Computed values

At the r²SCAN level, Ni2Pt5Ge (Pbam) shows a maximum integrated spin magnetization within an atomic sphere of 1.07 Bohr magnetons and an E(best non-AM order) − E(best AM order) of -45 meV per magnetic atom.
At the r²SCAN level, ZrCrAl4 (Pmma, #51) shows a Cr–Al nearest-neighbor distance of 2.39 Å and a Zr–Cr nearest-neighbor distance of 2.75 Å.